First-principles data

Chevrel-phase Mo<sub>3</sub>CoS<sub>4</sub> (P-1, #2); PBEsol; magnetic moment: 0.0 μB per atom
tetragonal Fe<sub>2</sub>KP<sub>4</sub> (I4/mmm, #139); r²SCAN; magnetic moment: 0.0 μB per atom
monoclinic HfScLaO<sub>5</sub> (P2<sub>1</sub>/c, #14); r²SCAN; magnetic moment: 0.0 μB per atom
tetragonal Ga<sub>4</sub>Co<sub>3</sub>Mn (I4/mmm, #139); r²SCAN; magnetic moment: 0.0 μB per atom
tetragonal PrCs<sub>3</sub>N<sub>2</sub> (P-42<sub>1</sub>m, #113); r²SCAN (remark: 4f moments left out; the magnetic order is undecided); magnetic moment: 0.1 μB per atom
orthorhombic Zn<sub>5</sub>Au<sub>3</sub>La (Pnma, #62); r²SCAN; magnetic moment: 0.0 μB per atom
cubic Rh<sub>2</sub>Cu<sub>3</sub>CaGe<sub>2</sub>O<sub>12</sub> (Pn-3, #201); r²SCAN; magnetic moment: 0.1 μB per atom
rhombohedral SrSi<sub>8</sub> (R-3m, #166); r²SCAN; magnetic moment: 0.0 μB per atom
Gd3In5O12 (R-3); r²SCAN (remark: the magnetic order is undecided); magnetic moment: 0.0 μB per atom
Heusler InFeCo<sub>2</sub> (Fm-3m, #225); r²SCAN; magnetic moment: 1.4 μB per atom
monoclinic Au<sub>2</sub>Sn<sub>2</sub>B<sub>2</sub>O<sub>8</sub> (P2<sub>1</sub>, #4); r2SCAN+rVV10; magnetic moment: 0.0 μB per atom
hexagonal Zn<sub>3</sub>RhAs<sub>3</sub> (P6<sub>3</sub>/mmc, #194); r2SCAN+rVV10; magnetic moment: 0.0 μB per atom
tetragonal SnCu<sub>4</sub>Te<sub>4</sub> (I4/mmm, #139); r2SCAN+rVV10; magnetic moment: 0.0 μB per atom
Mg4Mo2O9 (C2/c); r2SCAN+U; magnetic moment: 0.1 μB per atom
Rh₂Al₂Bi (P3m1); r2SCAN+rVV10; magnetic moment: 0.0 μB per atom
orthorhombic ReUO<sub>6</sub> (P2<sub>1</sub>2<sub>1</sub>2<sub>1</sub>, #19); r2SCAN+rVV10; magnetic moment: 0.0 μB per atom
tetragonal V<sub>4</sub>Ti<sub>4</sub>N<sub>7</sub> (I4/mmm, #139); r²SCAN; magnetic moment: 0.0 μB per atom
monoclinic Sn<sub>2</sub>MgBaSe<sub>6</sub> (C2/c, #15); r²SCAN; magnetic moment: 0.0 μB per atom
Mn2Ti3N5 (P4/mmm); r2SCAN+U; magnetic moment: 0.2 μB per atom
orthorhombic Al<sub>3</sub>RhY<sub>2</sub>LaSi<sub>2</sub> (Amm2, #38); r²SCAN; magnetic moment: 0.0 μB per atom
monoclinic ZnPdIrRuNiY (Cm, #8); r²SCAN; magnetic moment: 0.0 μB per atom
SrCaMoO5 (P-1); r²SCAN; magnetic moment: 0.0 μB per atom
monoclinic TiFe<sub>2</sub>O<sub>5</sub> (Cc, #9); HSE06; magnetic moment: 0.0 μB per atom
SrRuN (P42/mmc); PBEsol; magnetic moment: 0.0 μB per atom